First-principles data

monoclinic HfO₂, Ta on the Hf site paired with Sn on the Hf site, charge 0, spin 1/2, about C1 symmetry, nucleus: Sn with 7 O at 2.05 to 2.44 Å, part of the defect and with the most spin / r2SCAN on HSE06 geometries (remark: this charge is never the stable one) / integrated spin magnetization in the atom's Voronoi volume 0.353 electrons
β-Si₃N₄, Pb on the Si site, charge -1, spin 1/2, about Cs symmetry, nucleus: Pb with 4 N at 2.12 to 2.15 Å, part of the defect and with the most spin / DD-PBE0 on HSE06 geometries (remark: this charge is never the stable one) / integrated spin magnetization in the atom's Voronoi volume 0.293 electrons
4H-SiC, interstitial F paired with vanadium on the Si site, 4H polytype, charge -1, spin 1/2, on the hexagonal site of Si, about Cs symmetry, nucleus: Si with 4 C at 1.85 to 1.90 Å, 3.1 Å from the atom with the most spin, mean of 2 alike / HSE06 (remark: a mean over unlike nuclei or directions) / integrated spin magnetization in the atom's Voronoi volume 0.008 electrons / site-projected net spin of s character (PAW sphere) 0.003 electrons / p-orbital spin population in the atom's PAW sphere 0.004 electrons
alpha-quartz SiO2 in P3221, Zr on Si's site next to interstitial Cu, charge +2, spin 1/2, about C1 symmetry, nucleus: Si with 4 O at 1.59 to 1.66 Å, 2.82 Å from the atom with the most spin / HSE06 / integrated spin magnetization in the atom's Voronoi volume 0.001 electrons